Calculated properties

Task: estimate the GGA-PBEsol result for triclinic TaTiW₈ intermetallic in P1̄, no. 2.
Answer: density of states within about 0.2 eV of the Fermi energy 0.456 states/eV per atom

Q: What does PET-OMat-S (machine-learned potential) give for orthorhombic Nb₄Cu intermetallic in Fmmm, no. 69?
A: The bulk elastic modulus is 163 GPa.

Task: estimate the DFT-LDA result for tetragonal barium iridium arsenide BaIr₂As₂ in I4/mmm, no. 139.
Answer: density of states within about 0.2 eV of the Fermi energy 0.535 states/eV per atom

Task: estimate the r2SCAN+rVV10 result for monoclinic sodium lithium beryllium sulfide NaLi₃Be₂S₄ in Cm, no. 8.
Answer: ΔEf -1.35 eV atom⁻¹

Q: What does MS-B86bl give for monoclinic Ag₂HgGeSe₃Te in Cm, no. 8 (at p = 3 GPa)?
A: The calculated VBM–CBM gap is 0.00 eV.

Q: What does r²SCAN give for hexagonal TaNi₅ intermetallic in P6̄2m, no. 189?
A: The volumetric mass density is 11.43 g/cc, the average nearest-neighbour interatomic distance is 2.488 Å, the a-axis length is 4.430 Å, the length of lattice vector c is 4.055 Å and the ⟨dNN⟩ (Ta site, 12-fold coordination) is 2.565 Å.

Task: estimate the MEAM (force field) result for L12 Fe₃Pt (under biaxial strain of +1.5% in the (111) plane).
Answer: energy relative to the unstrained structure 5.779 meV per atom and mean in-plane normal stress in the tension-positive convention 4.712 GPa

Task: estimate the r²SCAN result for hexagonal zirconium platinum silicide ZrPt₆Si₄ in P6̄m2, no. 187.
Answer: ΔEf -0.81 eV atom⁻¹

Task: estimate the HSE result for Bi2Sn3As6 in R3m.
Answer: average volume per atom 25.3 Å^3/atom

Q: What does PET-OMat-S (machine-learned potential) give for cubic Sc₂NiZn intermetallic in Fm3̄m, no. 225?
A: The longitudinal sound speed in the polycrystalline material is 4.962 km/s, the transverse elastic wave velocity in the polycrystal is 2.428 km/s and the elastic Debye temperature θD is 314.3 K.

Q: What does HSE give for Nb2Cu in P4/nmm?
A: The ΔEf is 0.05 eV atom⁻¹.

Task: estimate the r²SCAN result for triclinic Ag₂Zn₂In₂Se₅S in P1, no. 1.
Answer: conduction-band effective mass 0.09 m₀

Q: What does HSE give for rhombohedral rubidium cesium gold phosphide RbCs₄AuP₂ in R3̄m, no. 166 (remark: without LO-TO splitting)?
A: The maximum zone-center phonon frequency (no LO-TO splitting) is 291 cm-1.

Q: What does r²SCAN give for tetragonal Sc₂RuIr intermetallic in P4/mmm, no. 123 (remark: doubtful)?
A: The density of states within about 0.2 eV of the Fermi energy is 0.431 states/eV per atom and the mean Fermi speed is 6.556 10⁵ m/s.

Task: estimate the GGA-PBEsol result for monoclinic rubidium sodium thorium oxide Rb₂Na₂ThO₄ in C2/m, no. 12.
Answer: softest optical mode frequency at q = 0 (negative if unstable) 65.41 cm-1, ⟨ε∞⟩ 3.269 and long-wavelength index of refraction (isotropic average) 1.808

Task: estimate the HSE result for orthorhombic zirconium tantalum nitride Zr₂TaN₃ in Immm, no. 71.
Answer: ΔEf -1.54 eV atom⁻¹